Q: What does r²SCAN give for MoVN2 (P3m1, No. 156)?
A: The V/N is 9.3 Å³ per atom.

Task: estimate the PBEsol result for PtCoFe (I4mm, No. 107).
Answer: net spin moment 1.57 Bohr magnetons per atom